First-principles data

When the Zn-decorated (112̄2)[11̄00] symmetric tilt grain boundary in hcp Ru (1.06 solutes per nm² of boundary) is calculated with RPBE (remark: the same calculation in r2SCAN missed its lab check), the segregation energy from its most stable site in bulk Ru (negative if bound) (most stable site) is -0.35 eV.